{"formula": "K3Mg2F7", "sg": "I4/mmm", "case": "-3% biaxial strain in the (001) plane", "xc": "r2SCAN meta-GGA", "theoretical VBM–CBM gap [eV]": 8.0}
{"formula": "CuAg₂O", "sg": "No. 12", "xc": "vdW-DF3-opt1", "theoretical VBM–CBM gap [eV]": 0.0}
{"formula": "LiSbS", "sg": "No. 11", "xc": "r2SCAN+rVV10", "theoretical VBM–CBM gap [eV]": 0.0}
{"formula": "Ti₂VIr₂CoAl₂", "sg": "No. 23", "xc": "DFT (PBEsol)", "theoretical VBM–CBM gap [eV]": 0.0}